First-principles data

Compound & Space group & System & Method & Remark & Result & measured \\
\hline
PdTa$_{2}$S$_{5}$Se & - & free-standing 2D crystal, +3% uniaxial strain along a shortest lattice vector, other dimensions held & PBEsol & doubtful & work function Φ 5.52 eV & - \\
GaInO3 & R32 & - & PBEsol & doubtful & reciprocal of the direction-averaged inverse hole effective mass 2.448 mₑ & - \\
cubic SrTiO3 & Pm-3m & +2% biaxial strain in the (111) plane & PBE+D2 & - & calculated bandgap 1.71 eV & unstrained SrTiO3 (cubic perovskite, Pm-3m): band gap 3.2 eV \\
CaSrZr$_{2}$O$_{6}$ & P4/mmm & - & PBEsol & - & mass per unit volume 4.832 g cm⁻³; mean nearest-neighbour distance 2.228 Å; unit-cell edge length a 5.823 Å; unit-cell parameter c 4.117 Å; average of the 6 shortest interatomic distances from the Zr site 2.059 Å & - \\
LiCu$_{6}$Cd & P4/mmm & - & PET-OMat-S (machine-learned potential) & - & Voigt–Reuss–Hill shear modulus 27.79 GPa; E$_{VRH}$ 76.40 GPa; C$_{11}$ 128.9 GPa; C$_{12}$ 81.91 GPa; C$_{13}$ 97.08 GPa; C$_{33}$ 107.1 GPa & - \\
matlockite-type BaFCl & P4/nmm & +0.5% uniaxial strain along [110] & PET-OMAD-S (machine-learned potential) & - & energy relative to the unstrained structure 0.079 meV atom⁻¹; uniaxial stress (tension positive) 0.236 GPa & - \\
aluminium antimonide (AlSb) & P4/mmm & - & PBE & - & calculated bandgap 0.00 eV & AlSb (F-43m): band gap 1.58 eV (indirect) \\
HfZr$_{3}$S$_{8}$ & P-4m2 & at 6 GPa & PBE & - & calculated bandgap 0.63 eV & - \\